Computed values

According to HSE06, neutral N in an interstitial position (N_i) in La2PtGa (space group P21/m) (supercell of 32 atoms) has a near-Fermi-level density of states (DOS, window half-width ≈ 0.4 eV) of 0.696 states/eV per atom.

At the HSE06 level, NaLiBe2As2 (11-20) (space group P-3m1) (5.7 Å thin film) shows a calculated minimum vertical band gap of 2.094 eV.